Computed values

- hydroxylated m-ZrO$_2$($\bar{1}$11) with 4.5 bridging OH/nm², bis(ethylcyclopentadienyl)ruthenium adsorbed on a full inhibitor layer of trimethoxy(propyl)silane (bound by Si(nPr)(OMe)3 + H* → SiC5H13O2* + CH4O; 2.3 per nm²), less one molecule per cell,, supercell area 1.33 nm², p$_{gas}$ = 10 Pa: transition-state theory on ωB97M-V//r²SCAN+rVV10 (remark: not checked against measurements; with estimated vibrations) log10 θ$_{eq}$ of the intact molecule at 250 °C, neglecting reactions -1.8
- OH-terminated amorphous Al$_2$O$_3$ (7.2 OH nm⁻²), surface Al atom (bonded to 5 O, and to N of the adsorbate; 1.8 Å below the adsorbate-free surface's top heavy atom) beside intact adsorbed SiH2(NMe2)2, coverage 0.90 × 10¹⁴ cm⁻²: r²SCAN on r²SCAN+rVV10 geometries (remark: one small patch, and a learned potential made the glass; the surface is metastable, as it has a lower form) atoms-in-molecules (AIM) charge on Al in the ground state 2.51 e, Bader atomic charge q(Al) in the core-hole final state, hole charge counted 2.90 e
- an isolated pair of neutral Fe and Pd atoms, lowest electronic state found, head-on collision, by centre-of-mass energy: scalar-relativistic MP2 (remark: not checked against measurements) r$_{min}$ at 100 eV 1.027 Å, r$_{min}$ at 300 eV 0.810 Å, r$_{min}$ at 1000 eV 0.603 Å, r$_{min}$ at 3000 eV 0.4269 Å
- gallium arsenide [F$\bar{4}$3m, no. 216], ordered P-for-As substitution (1 per 4 As sites), cell formula Ga$_4$As$_3$P, SG P$\bar{4}$3m, charge 0: RPBE average lattice constant a (per host unit cell) 5.741 Å
- one Al atom on free-standing pristine monolayer 1T-ZrS2: RPBE on r²SCAN+rVV10 geometries (remark: the same calculation in r2SCAN+rVV10 missed its lab check; may not be converged) E$_{bind}$ at the most favourable binding site, free-atom reference, positive when bound 2.09 eV, transition-state energy relative to the isolated atom, for passage through the sheet 0.35 eV
- reduced-density amorphous InGaZnO$_4$ (ρ = 5.53 g cm⁻³), O vacancy holding one H (charge 0; as H on metal; the missing O was bonded to 1 In, 2 Ga and 1 Zn; nearest metals Ga at 1.8 Å, In at 2.5 Å, Ga at 2.6 Å, Zn at 2.6 Å and Zn at 3.3 Å): HSE06 (remark: not checked against measurements; a learned potential made the glass; it may ionize in a larger cell) excess energy over the mean of the next higher and next lower charge states (positive means never the ground state) 0.72 eV
- reaction [MoO$_2$(OH)$_2$(H$_2$O)] + H$_2$O$_2$ ⇌ [MoO$_2$(O$_2$)(H$_2$O)$_2$] + H$_2$O in aqueous solution, ligand, in any protonation state: peroxide: DLPNO-CCSD(T)/CBS//B3LYP-D4 plus ωB97M-V/SMD solvation with no outer waters (remark: not checked against measurements, and ωB97M-V/SMD's mean absolute error on binding constants is 8.1 log units) log_10 K (25 °C) 2.5
- bare monoclinic HfO2(-111), etch step CHF3(g) → CF2 (near the surface, with no covalent bond to it) + F (on 1 Hf) + H (on 1 O) (CHF3 breaking its C-F bond), 1.31 nm² cell: r²SCAN+rVV10 (remark: not checked against measurements; a lower path may exist) E(TS) − E(adsorbed state) 1.12 eV, relative energy of the transition state, with the separated reactants as zero 0.36 eV, E$_a$,rev 0.15 eV, effective activation energy E$_a$,eff (largest uphill climb from any state to a later one) 1.12 eV
- the aqueous cleavage of the Si-N bond of Si(NH2)3-NHSiH3 (a cluster model of silicon nitride) by water (helped by NH4⁺), 3 further explicit waters, etchant at 1 mol/L, associative path: ωB97M-V/SMD//B3LYP-D4 (remark: this method missed its lab check) ΔG$_{RC}$ relative to isolated reactants (T = 25 °C) 15.7 kJ mol⁻¹, ΔG at 25 °C from the separated reactants to the first transition state (Si–O bond formation with hydrogen transfer) 41.9 kJ mol⁻¹, Gibbs free energy at 25 °C of adduct intermediate Int1 referenced to the infinitely separated reactants -4.8 kJ mol⁻¹, G(TS2) − G(separated reactants) for H transfer at 25 °C 7.1 kJ mol⁻¹, second-intermediate free energy referenced to the free reactants (adduct, 25 °C) -23.9 kJ mol⁻¹, G(INT3, adduct) − G(separated reactants) at 25 °C -15.2 kJ mol⁻¹
- bare TiN(100) surface, bis(ethylbenzene)molybdenum adsorbed on a full inhibitor layer of butanal (bound by butanal → C4H7O* + ½ H2; 5.6 per nm²), A = 1.78 nm² per cell: r²SCAN+rVV10 (remark: its electronic state is in doubt) min. d(H···H) between adsorbate and inhibitor 2.11 Å, z(Mo, precursor) − z(top heavy atom, undisturbed layer) 1.5 Å, adsorbate net charge from Bader analysis 0.21 e
- amorphous In-Zn oxide (In:Zn = 5:1), O atom (bonded to 3 In; to 3 In and 1 Zn without the defect; 3.63 Å from the defect) at an O vacancy holding one H (charge +1; as H on metal; the missing O was bonded to 4 In; nearest metals In at 2.0 Å, In at 2.2 Å, In at 2.8 Å, In at 3.0 Å and In at 3.6 Å): HSE06 on r²SCAN geometries (remark: such values missed their lab check; a learned potential made the glass) nuclear quadrupole coupling constant C_Q of ¹⁷O 4.09 MHz
- the gas-phase ion-pair formation e⁻ + GaH(NH2) → Ga(NH2)⁺ + H⁻ + e⁻: r²SCAN-D4//ωB97X-D3(BJ) (remark: not checked against measurements) thermodynamic threshold (T = 0 K) 9.29 eV
- free pair of neutral titanium and copper atoms, b = 0 trajectory on the lowest electronic state found, as a function of relative translational energy: scalar-relativistic ωB97M-V (remark: not checked against measurements) r$_{min}$ at 1000 eV 0.516 Å, r$_{min}$ at 3000 eV 0.3541 Å
- free pair of neutral titanium and germanium atoms, b = 0 trajectory on the lowest electronic state found, as a function of relative translational energy: scalar-relativistic PBE0 (remark: not checked against measurements) r$_{min}$ at 1000 eV 0.530 Å, r$_{min}$ at 3000 eV 0.3688 Å
- rutile tin dioxide, oxygen-site vacancy, charge +1, spin 1/2, about C2v symmetry, nucleus: Sn with 6 O at 2.05 to 2.09 Å, 4.82 Å from the atom with the most spin, mean of 4 alike: DD-PBE0 on HSE06 geometries (remark: the isotropic part lacks core polarization) a$_{iso}$(¹¹⁹Sn) -130 MHz, A$_{dip}$(¹¹⁹Sn) (A∥ = A$_{iso}$ + 2A_dip) -0.73 MHz
- non-crystalline In–Ga–Zn oxide with [In]:[Ga]:[Zn] = 4:2:3, In atom (bonded to 5 O and 1 H; to 6 O without the defect; 2.09 Å from the defect) at an O vacancy holding two H (charge +2; as one H on metal and a hydroxyl; the missing O was bonded to 3 In and 1 Zn; nearest metals In at 2.0 Å, Zn at 2.1 Å, In at 2.3 Å, In at 2.7 Å and Ga at 3.1 Å): HSE06 on r²SCAN geometries (remark: such values missed their lab check, which had only other elements; a learned potential made the glass; the sign means little, as η is near 1) ¹¹⁵In C_Q -112 MHz
- platinum silicide [Pnma, no. 62], Pt randomly substituted for Si, c = 3.0/100 per lattice site, or 6% relative to Si sites only, static ions, directional average: PBEsol + Kubo-Greenwood (remark: not checked against measurements; the perfect host distorts too; part may come from the host's own distortion) residual (zero-temperature) resistivity 47.0 μΩ·cm, concentration-normalised residual resistivity of the defects 16 μΩ cm per % of sites
- amorphous Al$_2$O$_3$ capacitor with TaN(001) electrodes and 4.8 excess O atoms per nm², Al atom (bonded to 4 O at 1.74 to 1.82 Å; 3.0 Å into the amorphous Al2O3 from the electrode's outer plane) in a stack: r²SCAN ΔSCF (remark: atoms' shifts narrowly missed their lab check; one small model of the interface; the stack has a lower, rebuilt form; the shift's zero is unsure by a few tenths of an eV; the frozen core made Al's shifts 12% off in test molecules) ΔBE(Al 2p) vs. the mean in amorphous Al$_2$O$_3$ at 3–5.5 Å from the metal 0.17 eV
- the gas-phase reaction Si(CH3)3(N(CH3)2) + Si(OCH3)(OSiH3)3 → Si(CH3)3(OCH3) + Si(OSiH3)3(N(CH3)2), second reactant: a molecular model of a methoxy group; surface modeled: silica: PW6B95-D3(BJ)//ωB97X-D3(BJ) (remark: not checked against measurements; part of the path wasn't followed, so the barrier may be higher) H(TS) − H(separated reactants) at 298 K on the singlet (S = 0) surface 52.8 kJ mol⁻¹
- amorphous Ga-Zn oxide (Ga:Zn = 1:1), O atom (bonded to 2 Ga and 1 Zn at 1.84 to 2.02 Å), defect-free, quenched sample 1: HSE06 on r²SCAN geometries (remark: such values missed their lab check; a learned potential made the glass) nuclear quadrupole coupling constant C_Q of ¹⁷O 4.77 MHz
- H-terminated Si(110) (one H per top Si atom) with 7.2 H per nm² replaced by F, reaction H(surface) + 1/2 F2(g) → F(surface) + 1/2 H2(g), surface area of 1.25 nm² per cell: HSE06//r²SCAN+rVV10 (remark: r2SCAN+rVV10 missed its lab check on metals) average reaction energy from zero to this coverage -3.67 eV
- aq. reaction producing H$_2$O + GeH$_3$(OGeH$_3$) from H$_2$O$_2$ + GeH$_3$(GeH$_3$), 1 M undissociated species in pure water, implicit solvent only: DLPNO-CCSD(T)/CBS//B3LYP-D4 plus ωB97M-V/SMD solvation (remark: checked against only a few measurements) ΔG at 25 °C -353.3 kJ mol⁻¹
- TiAlN2 [I41/amd], H trapped at a vacancy of N, H next to 3 Ti and 3 Al, including the vacancy's formation, H taken from H2 gas, removed N referred to the pure element: RPBE on rescaled r²SCAN geometries (remark: not checked against measurements) heat of solution without zero-point correction 3.27 eV, ZPE-corrected solution energy (ZPE from r2SCAN) 3.30 eV
- electron-induced heterolytic dissociation AlBr$_3$(C$_2$H$_4$) → AlBr$_3$⁻ + C$_2$H$_4$⁺ in the gas phase: r²SCAN-D4//ωB97X-D3(BJ) (remark: not checked against measurements) thermodynamic threshold (T = 0 K) 9.04 eV
- free pair of neutral chlorine and thallium atoms, b = 0 trajectory on the lowest electronic state found, as a function of relative translational energy: scalar-relativistic ωB97M-V (remark: not checked against measurements; lacks spin-orbit coupling, which matters here) r$_{min}$ at 1 eV 1.829 Å, r$_{min}$ at 3 eV 1.760 Å, r$_{min}$ at 10 eV 1.607 Å, r$_{min}$ at 30 eV 1.390 Å, r$_{min}$ at 100 eV 1.106 Å
- MoBr$_4$ on B-precovered Mo(110) (23.2 B/nm²), in-plane cell area 1.12 nm²: r²SCAN+rVV10//rev-vdW-DF2 (remark: the same calculation in rev-vdW-DF2 missed its lab check on clean surfaces; an adsorbed state may be short-lived; it may split as it lands; it binds differently on the clean surface) ΔΔE_ads vs. clean surface (positive = weaker binding) 5.94 eV
- adsorbed atomic oxygen on the pristine β-Si$_3$N$_4$(0001) surface, coverage of 0.67 × 10¹⁴ cm⁻²: HSE06-D3//r²SCAN+rVV10 (remark: not checked against measurements; the surface is metastable, as it has a lower form; a bond of the surface opens) E$_{ad}$ (negative values indicate attraction to the surface) -4.35 eV, binding energy relative to ½ O$_2$ (negative = more stable than ½ O$_2$) -1.63 eV
- gas-phase reaction TaCl4(O2CH) → TaHCl4 + CO2: ωB97M-V//PBE0-D3(BJ) (remark: not checked against measurements) single-step barrier height in enthalpy at 298 K 146.5 kJ mol⁻¹, single-step barrier height in Gibbs free energy at 298 K and 1 bar 145 kJ mol⁻¹, single-step barrier height in Gibbs free energy at 500 K and 1 bar 144 kJ mol⁻¹, single-step barrier height in Gibbs free energy at 700 K and 1 bar 144 kJ mol⁻¹
- bare Ru(0001) vs. methylated a-SiO$_2$ as a SiOCH model (2.8 nm⁻² Si-CH$_3$, 1.4 nm⁻² OH), initial uptake of bis(ethylcyclopentadienyl)ruthenium after the inhibitor C6H6 (100 Pa; a full layer wherever it stays), P$_{prec}$ = 10 Pa: transition-state theory on r²SCAN+rVV10 (no better than guessing on published processes) (remark: this method missed its lab check on sticking probabilities; first steps on ideal surfaces, not a film's selectivity; one patch of a glass that a learned potential made; the slab may have a lower form; this approach missed its lab check on selectivity; uptake on Ru(0001) is rough; uptake on SiOCH may be too high) log10 of the uptake rate ratio of Ru(0001) to SiOCH at 250 °C 6.4
- molybdenum phosphide [P$\bar{6}$m2, no. 187], H bound to the P vacancy, H adjacent to 3 Mo and 1 P, including the cost of creating the P vacancy, relative to gas-phase H$_2$ and pure phosphorus: PBEsol on rescaled r²SCAN geometries (remark: not checked against measurements) heat of solution without zero-point correction 2.72 eV, ZPE-corrected solution energy (ZPE from r2SCAN) 2.72 eV
- amorphous Ga-Zn oxide (Ga:Zn = 5:1), Ga atom (neighbours O at 1.86, 1.86, 1.88 and 1.89 Å; nearest metal Ga at 3.09 Å; 4.24 Å from the defect) at an O vacancy (charge +1; the missing O was bonded to 2 Ga and 2 Zn; nearest metals Ga at 1.8 Å, Zn at 2.0 Å, Zn at 2.2 Å, Ga at 2.3 Å and Ga at 3.2 Å): LAK on r²SCAN geometries (remark: not checked against measurements; a learned potential made the glass; the isotropic part lacks core polarization; this form is never the stable one in HSE06) Fermi contact term of the ⁶⁹Ga nucleus 78.8 MHz, principal hyperfine parameter A$_{ii}$(⁶⁹Ga), smallest by absolute value 76.5 MHz, ⁶⁹Ga hyperfine tensor eigenvalue of second-largest magnitude 76.7 MHz, largest-magnitude principal component of the gallium-69 hyperfine interaction 83.3 MHz
- wet-etch step in which H$_2$SO$_4$ in water breaks the Ga-N bond of the GaN cluster model Ga(OH)$_2$(H$_2$O)-NHGa(OH)$_2$(H$_2$O), 3 extra explicit H2O, [preassociated etchant] = 1 M, via initial coordination of the entering group to the metal: r²SCAN-D4/SMD//B3LYP-D4 (remark: this method missed its lab check; includes the metal's uptake of water; the metal may hold too few waters; forms with a further bridge, which can be much lower, were left out) ΔG$_{RC}$ relative to isolated reactants (T = 25 °C) -40.4 kJ mol⁻¹, Gibbs free energy of the intermediate (bond intact, new non-water ligand on the metal) relative to the separated reactants at 25 °C -68.7 kJ mol⁻¹, ΔG of TS2 vs. separated reactants (Ga–N cleavage, 25 °C) -1.0 kJ mol⁻¹, Gibbs free energy of the product complex relative to the separated reactants at 25 °C -72.1 kJ mol⁻¹